Calculations on Ti<sub>2</sub>ZnSn intermetallic (P4/mmm) with r²SCAN yield an electronic DOS in a window of about ±0.4 eV centered on the Fermi energy of 0.713 states/eV per atom.
Calculations on Sb incorporated on the Sn sublattice (next to 2 Ge, 1 Si and 1 Sn) in Sn<sub>3</sub>Ge<sub>4</sub>Si<sub>5</sub> (Cm) (1 out of 6) with rMS-RPBEl yield an electronic DOS in a window of about ±0.4 eV centered on the Fermi energy of 0.209 states/eV per atom.
Calculations on a neutral Hf monovacancy in hafnium gallium carbide Hf<sub>2</sub>GaC (R-3m) (28-site supercell, all Δμ = 0 relative to the elemental phases) with TM (remark: doubtful: it includes the strain energy of another functional's geometry) yield a formation energy of 5.70 eV.
With r2SCAN+SOC, we obtain for Cu incorporated on the Pd sublattice in Ir<sub>2</sub>PdZn<sub>4</sub> intermetallic (I4/mmm) (1 out of 4) an electronic DOS in a window of about ±0.4 eV centered on the Fermi energy of 0.271 states/eV per atom.
With PET-OMat-S (machine-learned potential), we obtain for Sc<sub>2</sub>Rh<sub>3</sub>Ga intermetallic (P-3m1) (remark: without LO-TO splitting) an ω<sub>max</sub>(Γ) of 268 1/cm.
With LDA, we obtain for Ni incorporated on the Al sublattice in barium lanthanum aluminum germanide BaLaAl<sub>2</sub>Ge<sub>2</sub> (P-3m1) (1 out of 8) (remark: doubtful: it includes the strain energy of another functional's geometry) a substitution energy of -0.33 eV.
With BEEF-vdW, we obtain for La<sub>6</sub>NSe<sub>3</sub>S<sub>2</sub> (C2/m) (remark: doubtful: it includes the strain energy of another functional's geometry) an E<sub>f</sub> of -1.94 eV per atom.
Calculations on YFe<sub>2</sub>BSi (I4mm) with r²SCAN yield an average volume per atom of 13.4 Å^3/atom.
With MACE-MPA-0 (machine-learned potential), we obtain for a sheet of NbMo2S2Se4 (Cm) (1 layer) (remark: doubtful: it includes the strain energy of another functional's geometry) an E<sub>f</sub> of -0.79 eV per atom.
Calculations on the (001) facet of zinc vanadium oxide ZnVO<sub>3</sub> (P-1) (19.9 Å slab) with r²SCAN yield a max. atomic spin moment m<sub>s</sub> of 0.816 μ_B.
Calculations on Hf2SnS6 (P-31m) with r2SCAN+D3(BJ) yield a directional harmonic mean hole mass ⟨1/m<sub>h</sub>*⟩⁻¹ of 0.856 mₑ.
With MGGAC, we obtain for the (110) facet of RuNi<sub>4</sub> intermetallic (I4/m) (11.9 Å slab) an electronic DOS in a window of about ±0.2 eV centered on the Fermi energy of 1.520 states/eV per atom.
With r²SCAN, we obtain for a neutral F monovacancy in rhombohedral GaF<sub>3</sub> (32-site supercell) a calculated largest energy gap near the Fermi level of 4.274 eV and a calculated ε(lowest unoccupied) − ε(highest occupied) of 0.608 eV. Experiment gives undoped GaF3 (R-3c) a band gap of 9.8 eV.
Calculations on Ir<sub>3</sub>Rh<sub>5</sub>Sn<sub>4</sub> intermetallic (Pm) with vdW-DF3-opt2 (remark: doubtful: it includes the strain energy of another functional's geometry) yield an E<sub>f</sub> of -0.20 eV per atom.
With r²SCAN, we obtain for a neutral In-on-Au antisite defect in AuAg<sub>2</sub>In intermetallic (P-3m1) (36-site supercell) (remark: doubtful) an electronic DOS in a window of about ±0.4 eV centered on the Fermi energy of 0.309 states/eV per atom.
Calculations on MgCd3AsSe2I (P1) with r²SCAN yield an E<sub>f</sub> of -0.74 eV per atom.